With B3LYP-D4/C-PCM with no outer waters, we obtain for aqueous [Ba(C5H7O2)(H2O)7]⁺ (distorted capped square antiprismatic, singlet, ligand bound by 2 carbonyl O; ligand, in any protonation state: acetylacetonate) a shortest bond length from Ba to the ligand's carbonyl O of 2.702 Å, a longest bond length from Ba to the ligand's carbonyl O of 2.737 Å, a minimum Ba–O(H2O) bond distance of 2.818 angstrom and a Ba–H2O bond length (max) of 2.999 angstrom.